Formula; Symmetry; Method; Remark; ΔEf [eV per atom]; experimental value
CsGeBr2Cl; Cm; rSCAN; doubtful: it includes the strain energy of another functional's geometry; -1.40; -
alpha-potassium borohydride; F-43m; r²SCAN; doubtful: it includes the strain energy of another functional's geometry; -0.45; formation enthalpy -227 kJ/mol (cubic, 298 K)
Hf2CN; P4/mmm; MACE-MPA-0 (machine-learned potential); -; -1.51; -
hexagonal silver oxide; -; GGA-PBE; -; 0.04; Ag2O (Pn-3m): formation enthalpy -31.1 kJ/mol (298.15 K)